Task: estimate the r²SCAN+rVV10 result for orthorhombic InSnBr$_{3}$ (space group Cmcm, No. 63).
Answer: total magnetic moment per atom 0.00 μ_B/atom

Q: What does r²SCAN+rVV10 give for tetragonal Na$_{2}$ZnSiSe$_{4}$ (space group I$\bar{4}$, No. 82)?
A: The total magnetic moment per atom is 0.00 μ_B/atom.

Q: What does r²SCAN+U give for orthorhombic Fe$_{4}$O$_{5}$ (space group Cmcm, No. 63) (remark: the magnetic order is undecided)?
A: The total magnetic moment per atom is 0.00 μ_B/atom.

Task: estimate the DFT (r2SCAN) result for rhombohedral Cu$_{3}$TaTe$_{3}$Se (space group R3m, No. 160).
Answer: total magnetic moment per atom 0.00 μ_B/atom

Task: estimate the DFT (r2SCAN) result for trigonal SrBePH (space group P3m1, No. 156).
Answer: total magnetic moment per atom 0.00 μ_B/atom

Q: What does DFT (r2SCAN) give for trigonal Li$_{2}$Mg$_{4}$Hf$_{9}$N$_{14}$ (space group P$\bar{3}$m1, No. 164)?
A: The total magnetic moment per atom is 0.00 μ_B/atom.

Q: What does DFT (r2SCAN) give for KAu5 (space group P6/mmm)?
A: The total magnetic moment per atom is 0.00 μ_B/atom.

Q: What does DFT (r2SCAN) give for monoclinic TlLaGeS$_{4}$ (space group P2$_{1}$, No. 4)?
A: The total magnetic moment per atom is 0.00 μ_B/atom.

Q: What does DFT (r2SCAN) give for tetragonal La$_{2}$BeN$_{2}$ (space group I4/mmm, No. 139)?
A: The total magnetic moment per atom is 0.00 μ_B/atom.

Q: What does hybrid DFT (HSE06) give for orthorhombic RbAuS (space group Cmcm, No. 63)?
A: The total magnetic moment per atom is 0.00 μ_B/atom.

Task: estimate the r²SCAN+rVV10 result for CsTa2O5F (space group I-4m2, tetragonal).
Answer: total magnetic moment per atom 0.00 μ_B/atom

Q: What does DFT (r2SCAN) give for rhombohedral boron subarsenide (space group R$\bar{3}$m, No. 166)?
A: The total magnetic moment per atom is 0.00 μ_B/atom.